Computed values

r²SCAN predicts that ordered Mg₀.₅Zn₀.₅Te in P4̄m2 has a modulus of rigidity of 18 GPa and a Young's modulus (Y) of 47 GPa.
r²SCAN gives Sr₄Nb₂₅O₄₀ in P2/m a modulus of rigidity of 81 GPa and a Young's modulus (Y) of 212 GPa.
r²SCAN predicts that Ti3Se in Cmcm has a modulus of rigidity of 68 GPa and a Young's modulus (Y) of 176 GPa.
r2SCAN+U gives Cu₇V₆O₁₉ in P1̄ a modulus of rigidity of 34 GPa and a Young's modulus (Y) of 95 GPa.
r²SCAN gives ScHf3N4 in Pm-3m a modulus of rigidity of 184 GPa and a Young's modulus (Y) of 449 GPa.
r²SCAN gives K₃BAs₂ in C2/c a modulus of rigidity of 8 GPa and a Young's modulus (Y) of 21 GPa.
r²SCAN gives Fe₂Pd₅ in C2/c a modulus of rigidity of 51 GPa and a Young's modulus (Y) of 138 GPa.
r²SCAN predicts that Hf₂TiN₃ in I4/mmm has a modulus of rigidity of 170 GPa and a Young's modulus (Y) of 422 GPa.
r²SCAN predicts that CdAlSbS in Pmn21 has a modulus of rigidity of 24 GPa and a Young's modulus (Y) of 63 GPa.
r²SCAN gives Cu₈Be in I4/mmm a modulus of rigidity of 56 GPa and a Young's modulus (Y) of 151 GPa.
r²SCAN gives Ti3Ga2N in P4132 a modulus of rigidity of 108 GPa and a Young's modulus (Y) of 268 GPa.
r2SCAN+rVV10 predicts that Ac₅GeTe₄ in I4/m has a modulus of rigidity of 27 GPa and a Young's modulus (Y) of 70 GPa.
r2SCAN+U predicts that MnPa₄O₁₀ in I4/m has a modulus of rigidity of 78 GPa and a Young's modulus (Y) of 206 GPa.
r²SCAN predicts that TmMg₃Au₂ in P6̄2m has a modulus of rigidity of 31 GPa and a Young's modulus (Y) of 80 GPa.
r²SCAN gives Zr₂Ag₃ in P4/nmm a modulus of rigidity of 46 GPa and a Young's modulus (Y) of 123 GPa.
r²SCAN gives LuYO3 in P63/mmc a modulus of rigidity of 67 GPa and a Young's modulus (Y) of 176 GPa.